Computed values

With r2SCAN+U, we obtain for La₂MgCoO₆ (space group P2₁/c, monoclinic) a formation energy of -2.8 eV per atom.

With DFT (r2SCAN), we obtain for MgAc₂ZrO₆ (space group C2/m, monoclinic) a formation energy of -3.6 eV per atom.

Calculations on BaRh3Pb2 (space group P6/mmm) with DFT (r2SCAN) yield a formation energy of -0.3 eV per atom.

With r2SCAN+rVV10, we obtain for CrSiN2 (space group I-42d) a formation energy of -0.9 eV per atom.

Calculations on LaPdIn (space group P-62m, hexagonal) with DFT (r2SCAN) yield a formation energy of -0.9 eV per atom.

With DFT (r2SCAN), we obtain for YNiTeO₆ (space group P-31c, trigonal) a formation energy of -1.9 eV per atom.

Calculations on Hf₃Te₂S₂Br₄ (space group C2/m, monoclinic) with r2SCAN+rVV10 yield a formation energy of -1.4 eV per atom.

Calculations on Cs₂ZnPdCl₆ (space group Fm-3m, cubic) with DFT (r2SCAN) yield a formation energy of -1.5 eV per atom.

Calculations on BiAsBr₅Cl (space group P-1, triclinic) with r2SCAN+D4 yield a formation energy of -0.7 eV per atom.

Calculations on K₂Ge₂O₅ (potassium digermanate) (space group Pbcn, orthorhombic) (no spin) with r2SCAN+U yield a formation energy of -2.0 eV per atom.

With DFT (r2SCAN), we obtain for Cs₂GeI₄Br₂ (space group Imm2, orthorhombic) a formation energy of -1.0 eV per atom.

Calculations on Mn₂CrSbO₆ (space group R3, rhombohedral) with DFT-PBE yield a formation energy of -1.5 eV per atom.